formula & symmetry & method & ΔH$_{f}$ [eV atom⁻¹] \\
\hline
monoclinic Rh$_{4}$Si$_{3}$Sb & Pm & r²SCAN & -0.71 \\
monoclinic Hf$_{4}$GeSe$_{5}$ & C2/m & r²SCAN & -1.31 \\